DFT results

crystal; method; smallest Y-C interatomic distance, central atom to ligand [Å]; upper end of the range of central Y to ligand C distances [Å]; IAO charge on the central Y [e]; QTAIM charge on the central Y [e]
gaseous YCp2(vinyl); PBE0-D3(BJ); 2.321; 2.635; 1.21; 1.95